Simulation summary

Crystal  Case  Functional  Remark  Result
α-cristobalite SiO2(101) with 4.9 single silanols per nm²  etch step (*CH2)SiF(CH3)2 + HCl(g) → *CH3 + SiClF(CH3)2(g) (HCl breaking the last Si-C back bond), 1.63 nm² cell  r²SCAN+rVV10  this method missed its lab check on barriers  activation barrier (from the adsorbed state) 1.72 eV; transition-state energy (relative to the separated reactants) 1.32 eV; reverse barrier (from the adsorbed products) 2.41 eV
(10-10) face of beta-Si3N4 carrying 4.5 NH2 and 4.5 NH groups per square nanometer  etch step (*N)3SiF + HF(g) → (*N)2SiF2 + *NH (HF breaking the Si-N back bond, with a neighbouring group of the surface as the proton's relay), 1.32 nm² cell  HSE06-D3(BJ)//r²SCAN+rVV10  r2SCAN+rVV10 missed its lab check on barriers  activation barrier (from the adsorbed state) 2.19 eV; transition-state energy (relative to the separated reactants) 1.28 eV; reverse barrier 1.54 eV